According to r²SCAN+rVV10, the reaction N-HfCl2(NH2)* + NH3 → N-HfCl(NH2)2* + HCl (co-reactant's ligand exchange; following N-H* + HfCl4 → N-HfCl3* + HCl and then N-HfCl3* + NH3 → N-HfCl2(NH2)* + HCl; the grafted Hf is bonded to one N and three NH2 of the surface) on β-Si3N4(0001) with 6.0 NH2 and 6.0 NH per nm² (1.50 nm² cell) (remark: not checked against measurements) has an E_ads before reaction (negative = bound) of -0.47 eV, an energy change on going from the separated reactants to the separated products of 1.32 eV, a reaction energy from separated reactants to adsorbed products, before desorption of -0.46 eV and an E_des (product) of 1.78 eV.

At the HSE06-D3(BJ)//r²SCAN+rVV10 with a ωB97M-V cluster correction level, the etch step (*O)2SiF2 + CF2(g) → (*O)SiF2-CF2-*O (CF2 inserting into the Si-O back bond) on a-SiO₂ (4.1 F/nm²) (site with one Si initially coordinated to two F (1.56, 1.58 Å) and two O (1.60, 1.61 Å), cleavage of its 1.61 Å bond, 1.45 nm² surface cell) (remark: not checked against measurements; one patch of a glass that a learned potential made; one site of one small amorphous model; the surface is metastable, as it has a lower form) shows an adsorption energy E_ads before reaction (negative = exothermic) of -0.20 eV and a ΔE_rxn from isolated reactants to product of -0.45 eV.